Computed values

LiK2BiCl6 [R3] by PBEsol+D3(BJ) (remark: doubtful) => V/N 25.7 Å³/atom
HfTaNbC2 [Imm2], under biaxial strain of -2% in the (001) plane by DFT-PBEsol (remark: without LO-TO splitting) => maximum zone-center phonon frequency (no LO-TO splitting) 700 cm^-1